DFT results

When the nitrogen–lanthanum complex (N_O–La_Zr) in ordered Hf0.5Zr0.5O2 (space group Pc, #7) (polar orthorhombic phase, Hf and Zr in alternate (001) planes, charge +1, spin 1/2, on the O site with 2 Hf and 2 Zr at a mean 2.19 Å, about C1 symmetry, nucleus: Zr with 6 O at 1.97 to 2.25 Å and 1 N at 2.17 Å, 2.17 Å from the atom with the most spin) is calculated with DFT-HSE06 (remark: the isotropic part is numerically unsure by about 3 MHz; the isotropic part lacks core polarization), the isotropic component of the ⁹¹Zr hyperfine tensor is 6.08 MHz.